First-principles data

1. Ba2WO3F4 (Cc, no. 9), F on the O site, Wyckoff site 4a, x = 0.06, y = 0.41, z = 0.18: HSE06 (0/+) CTL above the VBM 3.73 eV, (0/+) CTL below the CBM 1.56 eV, (−/0) CTL above the VBM 5.23 eV, (−/0) CTL below the CBM 0.06 eV
2. Ca3Si2O7 (P21/c, no. 14), neutral O-site vacancy, lattice site 4e, (x, y, z) = (0.21, 0.65, 0.2), at the O-rich chemical potential: r²SCAN defect formation energy (no ionic relaxation) 6.68 eV, net moment change 0.0 μ_B